At the r2SCAN+rVV10 level, Al/H co-substituted polar orthorhombic Hf0.5Zr0.5O2, Al at 6.25% of the cation sublattice and H at 3.12% of the anion sublattice (zero stress, single Hf15Zr15Al2O62H2 SQS, homogeneous polarization switching via the tetragonal phase) shows a mean anion displacement relative to the cations of 0.494 angstrom and an anion effective charge Z_eff averaged over its displacement of -1.92 e. At the r2SCAN+rVV10 level, Ga,P-codoped polar orthorhombic Hf0.5Zr0.5O2 (Pca2₁) with 3.12% Ga and 3.12% P on the cation sites (zero stress, single Hf15Zr15GaPO64 SQS, homogeneous polarization switching via the tetragonal phase) (remark: the tetragonal structure is distorted) shows a mean anion displacement relative to the cations of 0.481 angstrom and an anion effective charge Z_eff averaged over its displacement of -1.94 e. At the r2SCAN+rVV10 level, (Mg, Ti)-codoped w-GaN with Mg on 8.33% and Ti on 8.33% of cation sites ((0001) thin film, in-plane biaxial strain 0%, one Ga40Mg4Ti4N48 quasirandom supercell, homogeneous ferroelectric switching along the path through the planar h-BN-like configuration) shows a mean anion displacement relative to the cations of 1.252 angstrom and an anion effective charge Z_eff averaged over its displacement of -3.00 e. According to r2SCAN+rVV10, Y/F co-substituted polar orthorhombic Hf0.5Zr0.5O2, Y at 12.5% of the cation sublattice and F at 6.25% of the anion sublattice (zero stress, single Hf14Zr14Y4O60F4 SQS, homogeneous polarization switching via the tetragonal phase) (remark: the tetragonal structure is distorted) has a mean anion displacement relative to the cations of 0.550 angstrom and an anion effective charge Z_eff averaged over its displacement of -1.82 e. At the r2SCAN+rVV10 level, polar Pca2₁ HfO2 containing Gd on 6.25% of cation sites together with compensating O-site vacancies on 1.56% of O sites (film orientation (001), biaxial strain -2%, one Hf30Gd2O63 SQS, switching path: uniform, polar ↔ spacer layer swap) shows a mean anion displacement relative to the cations of 0.568 angstrom and an anion effective charge Z_eff averaged over its displacement of -2.02 e. According to r2SCAN+rVV10, La/H co-substituted polar orthorhombic Hf0.5Zr0.5O2, La at 6.25% of the cation sublattice and H at 3.12% of the anion sublattice (zero stress, single Hf15Zr15La2O62H2 SQS cell, homogeneous polarization switching with polar and spacer layers interchanged) has a mean anion displacement relative to the cations of 0.556 angstrom and an anion effective charge Z_eff averaged over its displacement of -1.92 e. At the r2SCAN+rVV10 level, (Ca, Zr)-codoped w-AlN with Ca on 8.33% and Zr on 8.33% of cation sites ((0001) thin film, in-plane biaxial strain 0%, one Al40Ca4Zr4N48 quasirandom supercell, homogeneous ferroelectric switching along the path through the planar h-BN-like configuration) shows a mean anion displacement relative to the cations of 1.142 angstrom and an anion effective charge Z_eff averaged over its displacement of -3.00 e. At the r2SCAN+rVV10 level, polar orthorhombic (Pca21) HfO2 with Mg on 6.25% of the cation sites and Ta on 12.5% of the cation sites (stress-free, one quasi-random Hf26Ta4Mg2O64 cell, uniform polarization reversal with the polar and spacer layers swapping roles) shows a mean anion displacement relative to the cations of 0.552 angstrom and an anion effective charge Z_eff averaged over its displacement of -1.97 e.